Cs2TlInCl4 [P2/m] by PBEsol => V/N 35.9 A^3/atom
AlInO₃ [R3̄] by r2SCAN => θD from the mean sound velocity 615.6 K
chalcopyrite copper aluminum diselenide by r²SCAN+D3(BJ) => unit-cell edge length a 5.563 Å, lattice parameter c 10.99 Å, mass per unit volume 4.852 g/cm³, ⟨dNN⟩ 2.396 Å, minimum distance from Cu to any other atom 2.405 Å [experiment: a = 5.617, c = 10.92 Å (chalcopyrite, 298 K), density 4.7 g/cm³ (chalcopyrite)]
Y2Cl2I3Br [P1], on the lattice of Sc2Cl2I3Br by rVV10 => lowest zone-center optical phonon frequency (negative if imaginary) 44.19 cm^-1
Sn₂Ge₃Se₆ [C2] by r²SCAN+SOC => ΔEf -0.25 eV per atom
InCrHf₂ [P4/mmm], +2.4% [100] uniaxial strain, lateral dimensions fixed by PET-OMat-S (machine-learned potential) (remark: without LO-TO splitting) => highest phonon wavenumber at q = 0 (without LO–TO splitting) 190 cm^-1
AgGeBi [P3m1] by HSE06 (remark: doubtful: the cell's symmetry or starting geometry may have kept it from a lower structure; without LO-TO splitting) => highest phonon wavenumber at q = 0 (without LO–TO splitting) 173 cm^-1
SrLiAs [P63/mmc] by r2SCAN => mass per unit volume 3.949 g/cm³, ⟨dNN⟩ 2.826 Å, unit-cell edge length a 4.485 Å, lattice parameter c 8.181 Å, avg. NN distance at the Li site (3 neighbors) 2.590 Å